ZrN (zirconium nitride) (Fm-3m, No. 225), freestanding 1.19-nm-thick (111)-oriented thin film, 9 atomic planes, both outermost planes Zr, [10-1] transport at 300 K | PBEsol on rescaled r2SCAN geometries (remark: not checked against measurements) | ballistic conductance per width: 10.1 G₀/nm | ballistic conductance per cross-sectional area: 0.664 ×10¹⁵ S/m² | ratio to the bulk's ballistic conductance per area: 0.580 | ratio to the bulk's conductivity (at the same constant relaxation time): 0.207 | share of the ballistic conductance in the majority spin channel: 46 %
C vacancy near the interface of SiO2 on 4H-SiC(11-20), in 4H-SiC, d = 3.8 Å from interface 1, site CN = 4 (Si) | HSE06 (remark: one site in one model) | net spin moment (charge state -1): 1 μB | shortest distance across the vacancy, Si-Si (charge state -1): 2.53 Å | largest Hirshfeld spin of one atom, on Si (charge state -1): 0.20 μB
one excess H2O in molecular or dissociated (2 OH) form in a-InGaZnO (In/Ga/Zn = 3/1/2), averaged over sites bordering voids | DD-PBE0 (remark: a learned potential made the glass; not checked against measurements, and a related check on crystals missed) | energy as two hydroxyls less that as the whole molecule: -0.68 eV
gas-phase ion-pair formation e⁻ + SiMe(OEt) → SiMe⁺ + OEt⁻ + e⁻ | CCSD(T)//ωB97X-D3(BJ) (remark: not checked against measurements) | thermochemical threshold energy at 0 K: 10.11 eV
amorphous Al2O3 with 7.2×10¹⁴ OH/cm², reaction Mo(C6H6)2 → Mo(C6H6)* + C6H6 at a full inhibitor layer of bis(dimethylamino)dimethylsilane (bound by SiMe2(NMe2)2 + H* → SiC4H12N* + C2H7N; 1.8 per nm²), less one molecule per cell,, at a gas pressure of 10 Pa, in a 1.11 nm² simulation cell | transition-state theory on HSE06-D3(BJ)//r2SCAN+rVV10 (remark: not checked against measurements; from a constrained structure, not a true saddle; one patch of a glass that a learned potential made; the slab has a lower form; the true top may be higher; with estimated vibrations) | Arrhenius activation energy of the reaction from the adsorbed state (250 °C): 1.05 eV | log10 of the rate constant of the reaction from the adsorbed state in s⁻¹ (250 °C): 3.4
first intermediate in the aqueous cleavage of the Si-N bond of SiF3-N(SiH3)2 (a cluster model of silicon nitride) by water (helped by H2PO4⁻), 3 further explicit waters, etchant at 1 mol/L, associative path; at this point: adduct | B3LYP-D4/C-PCM | Si-N distance (bond to the leaving group): 1.733 Å | Si-O distance (new bond): 1.681 Å | angle between the new bond and the bond to the leaving group: 124 degrees
3C-SiC (F-43m), I on C's site, charge +3, no free-carrier scattering | PBEsol (partly with r2SCAN force constants) + T-matrix and Boltzmann transport (remark: the same calculation in r2SCAN missed its lab check on dopants that give free carriers; the defect's scattering is probably a little low; may not be converged in the phonon mesh; from a small supercell, whose images affect the defect strongly) | lattice thermal conductivity at 300 K (1e17 defects/cm³): 477 W/(m K) | lattice thermal conductivity at 300 K (1e18 defects/cm³): 446 W/(m K) | lattice thermal conductivity at 300 K (1e19 defects/cm³): 341 W/(m K) | lattice thermal conductivity at 300 K (1e20 defects/cm³): 157 W/(m K)
pristine Mo(110), reaction [CH3O3S]* + MoO2Cl2 → Cl* + [CH3O3S]MoO2Cl* at a full inhibitor layer of methanesulfonic acid (bound by MeSO3H → CH3SO3* + ½ H2; 5.9 per nm²), at a gas pressure of 10 Pa, in a 1.54 nm² simulation cell | transition-state theory on rev-vdW-DF2//r2SCAN+rVV10 (remark: not checked against measurements; a product has no bond to the surface, and might desorb; the product can fall back, so it assumes a further step that takes 1 s; the top may be a constrained point on the way into the layer; with estimated vibrations) | log10 of the net rate per site in s⁻¹, ignoring competing reactions (250 °C): -13.6 | log10 of the net rate per site in s⁻¹, ignoring competing reactions (400 °C): -12.2 | log10 of the net rate per site in s⁻¹, ignoring competing reactions (550 °C): -12.5
PH3 adsorbed on a free monolayer of MoS2, with one top S in 16 missing, coverage 0.72 per nm², intact | r2SCAN+rVV10 | deformation energy of the surface: 0.00 eV | deformation energy of the adsorbate: 0.00 eV | interaction energy of the deformed adsorbate and surface: -0.23 eV | nonlocal dispersion term of the adsorption energy: -0.16 eV | zero-point energy change on adsorption: 0.02 eV | highest harmonic wavenumber of the adsorbate: 2401 cm-1
amorphous Ga-Zn oxide (Ga:Zn = 1:5), Zn atom (neighbours O at 1.94, 1.96 and 2.03 Å; H at 1.72 Å; nearest metal Zn at 2.67 Å; 1.72 Å from the defect) at an O vacancy holding one H (charge -1; as H on metal; the missing O was bonded to 4 Zn; nearest metals Zn at 1.4 Å, Zn at 1.6 Å, Zn at 1.8 Å, Zn at 2.2 Å and Zn at 3.6 Å) | HSE06 ΔSCF on r2SCAN geometries (remark: not checked against measurements; a learned potential made the glass; metals trap two of the electrons, and in HSE06 such forms are almost never as stable as charge +1; without the cell's charged background, about 0.2 eV higher per unit of positive charge) | core-level Zn 2p binding-energy shift (relative to its element's mean in the defect-free film): 0.43 eV
the reaction AlH2(iPr-amd)* → AlH(iPr-amd)* + H* on Cu(111), iPr-amd: N,N'-diisopropylacetamidinate | r2SCAN+rVV10//rev-vdW-DF2 (remark: the same calculation in rev-vdW-DF2 missed its lab check) | activation barrier from the adsorbed reactant: 0.00 eV | energy of the transition state relative to the gas-phase reactant: -2.27 eV
InGaZnO4 with an amorphous structure, O atom (bonded to 2 In, 1 Ga and 1 Zn; to 3 In and 1 Zn without the defect; 3.08 Å from the defect) at interstitial H (charge -1; as a hydroxyl; nearest metals Zn at 2.4 Å, Ga at 2.7 Å, In at 2.8 Å, In at 2.9 Å and Zn at 3.3 Å) | r2SCAN (remark: such values missed their lab check; a learned potential made the glass; metals trap two of the electrons, and in HSE06 such forms are almost never as stable as charge +1; includes a lasting rearrangement of the glass) | quadrupole coupling C_Q of ¹⁷O: 4.46 MHz | field-gradient asymmetry η: 0.16
hydroxyl-terminated monoclinic HfO2(001) with 7.6 bridging OH/nm², loaded with 1.9 HCl/nm², in-plane supercell area: 1.05 nm2 | r2SCAN+rVV10 (remark: from a provisional projection) | mean Cl-Hf ICOHP (added Cl bonded to 1 Hf): -3.58 eV | mean Cl-Hf bond order ICOBI (added Cl bonded to 1 Hf): 0.56
the gas-phase reaction SiCl3CH3 → CH3 + SiCl3 | a collision-limit estimate on ωB97M-V//PBE0-D3(BJ) with Lindemann falloff (remark: not checked against measurements) | log10 of an upper bound on the rate constant in s⁻¹ (300 °C, in 100 Pa of N2): -17.9
isolated Na⁰–Cu⁰ atom pair, lowest electronic state found, positive when Cu carries the partial positive charge | scalar-relativistic r2SCAN | dipole moment (1 Å apart): -1.19 D | dipole moment (1.1 Å apart): -2.20 D | dipole moment (1.2 Å apart): -3.16 D | dipole moment (1.3 Å apart): -3.45 D | dipole moment (1.4 Å apart): -3.67 D | dipole moment (1.5 Å apart): -3.85 D
Ir (iridium) (Fm-3m, No. 225), H_i-O_Ir defect pair (O off-center), 108-site cell, pair separation 2.13 Å, no common host neighbours, H with 2 and O with 3 Ir neighbours | r2SCAN | displacement of O off the lattice site: 1.17 Å
amorphous In-Ga-Zn-O (In:Ga:Zn = 2:1:2), O atom (of a hydroxyl; neighbours Zn at 1.91 Å (which has 4 O), Zn at 2.03 Å (4 O), In at 2.28 Å (6 O); H at 1.017 Å; 1.02 Å from the defect) at interstitial H (charge -1; as a hydroxyl; nearest metals Zn at 2.4 Å, In at 2.5 Å, Zn at 2.7 Å, Zn at 2.7 Å and In at 2.9 Å) | r2SCAN (remark: not checked against measurements; a learned potential made the glass; metals trap two of the electrons, and in HSE06 such forms are almost never as stable as charge +1; includes a lasting rearrangement of the glass; without the cell's charged background, about 0.2 eV higher per unit of positive charge; with the core hole its sign may differ) | initial-state O 1s binding-energy shift (relative to its element's mean in the defect-free film): 1.00 eV | initial-state O 1s binding-energy shift (relative to the same atom without the defect): 1.12 eV
Cl2/Si(100) adsorption system, bare p(2×2) substrate with buckled dimers, coverage 0.85 per nm², reacted: split into 2 × Cl (on Si), 1 Cl-Cl bond opened | HSE06-D3//r2SCAN+rVV10 (remark: the same calculation in r2SCAN+rVV10 missed its lab check) | reactive adsorption energy from the gas (negative if exothermic): -5.59 eV
beta-silicon nitride (P63/m, No. 176), defect pair of a Ge atom occupying a Si lattice site and an O atom occupying a N lattice site (GeSi–ON), -1 charge state, on the 3-fold coordinated N site (N–Si = 1.73 Å) | r2SCAN (remark: such values missed their lab check) | initial-state N 1s binding-energy shift from the perfect crystal (one atom 1.8 Å from the defect's centre): -1.24 eV | initial-state N 1s binding-energy shift from the perfect crystal (mean over 2 atoms 1.9 Å from the defect's centre): -1.31 eV | initial-state N 1s binding-energy shift from the perfect crystal (one atom 3.1 Å from the defect's centre): -0.36 eV | initial-state N 1s binding-energy shift from the perfect crystal (mean over 2 atoms 3.5 Å from the defect's centre): -0.38 eV | initial-state N 1s binding-energy shift from the perfect crystal (one atom 3.6 Å from the defect's centre): -0.48 eV | initial-state N 1s binding-energy shift from the perfect crystal (mean over 2 atoms 4.1 Å from the defect's centre): -0.37 eV
bare Ru(0001), C atom (bonded to 2 F, and to 2 Ru of the surface) of intact adsorbed CF2, coverage 0.99 per nm² | r2SCAN on r2SCAN+rVV10 geometries | Bader charge of C (ground state): 0.80 e | Bader charge of C (with the core hole, counting its charge): 0.18 e | adsorbate's gain of Bader electrons with the core hole (which overstates the charge transfer): 1.06
the gas-phase reaction B(NEtMe)3 + H2O → B(NEtMe)2(OH) + HNEtMe | PBE0-D3(BJ) (remark: not checked against measurements) | reaction enthalpy at 298 K: -28.0 kJ/mol | reaction entropy at 298 K and 1 bar: 49 J/(mol K)
amorphous oxide of In and Ga in the atomic ratio 1:5, H on metal at an O vacancy holding one H (charge +1) | LAK on r2SCAN geometries (remark: such values missed their lab check, which had only other elements; a learned potential made the glass; some sites include a lasting rearrangement of the glass) | size of the quadrupole coupling C_Q of ²H (mean over 6 sites): 0.075 MHz | size of the quadrupole coupling C_Q of ²H (lowest of 6 sites): 0.063 MHz | size of the quadrupole coupling C_Q of ²H (highest of 6 sites): 0.085 MHz | scatter (1σ) of the size of the quadrupole coupling C_Q of ²H (over 6 sites): 0.009 MHz
Al(CH3CH(CH2)CH3)Cl2 adsorbed on Al/Ir-terminated IrAl(110) | r2SCAN+rVV10//rev-vdW-DF2 (remark: the same calculation in rev-vdW-DF2 missed its lab check) | adsorption energy (negative if bound): -2.39 eV | formation energy (against Al(s), CH4(g), HCl(g) and H2(g)): -1.75 eV
gaseous PbMe2 | PBE0-D3(BJ) | Pb-C distance (centre to ligand): 2.278 Å | intrinsic atomic orbital charge on the central Pb: 0.62 e | Bader charge on the central Pb: 0.79 e